orthorhombic FePt2Mn (Pmmm, No. 47) / DFT (LDA) (remark: not the ground state) / density of states N(E) averaged over approximately EF ± 0.2 eV: 0.967 states/eV per atom / Fermi-surface average of vF: 3.402 10⁵ m/s / spin polarisation in the vicinity of the Fermi level: -20.58 % / largest atomic spin magnetic moment: 3.674 μ_B
MnCoSn2O6 (R3) / DFT-PBE (remark: not the ground state; doubtful) / density of states N(E) averaged over approximately EF ± 0.2 eV: 0.126 states/eV per atom / spin polarisation in the vicinity of the Fermi level: 43.14 %
monoclinic TiNbGe2Si2 (C2, No. 5), [100] axis strained uniaxially by -1% / DFT-PBE / density of states N(E) averaged over approximately EF ± 0.2 eV: 0.275 states/eV per atom
ScAuGa (P63mc) / DFT-PBE / density of states N(E) averaged over approximately EF ± 0.2 eV: 0.597 states/eV per atom
C1b MnPtSb / DFT-PBE / density of states N(E) averaged over approximately EF ± 0.2 eV: 0.258 states/eV per atom / Fermi-surface average of vF: 7.927 10⁵ m/s / spin polarisation in the vicinity of the Fermi level: 85.67 % / largest atomic spin magnetic moment: 3.725 μ_B; vs experiment: ordered moment 4.02 μB (half-Heusler, for Mn, spin moment only, XMCD sum rules)
TiTaS2Te2, sheet, -2% biaxial strain in its plane / DFT (LDA) / density of states N(E) averaged over approximately EF ± 0.2 eV: 0.609 states/eV per atom / E_strained − E_unstrained: 7.713 meV per atom / mean in-plane stress (σxx + σyy)/2 (negative in compression): -1.828 N/m
orthorhombic ordered PdGe0.5Si0.5 (Pmn21, No. 31), ε = +1.5% along [001], all other strain components zero / DFT-r2SCAN / density of states N(E) averaged over approximately EF ± 0.2 eV: 0.247 states/eV per atom
hexagonal NbWSe4 (P-6m2, No. 187) / PBE+D3(BJ) / density of states N(E) averaged over approximately EF ± 0.2 eV: 0.458 states/eV per atom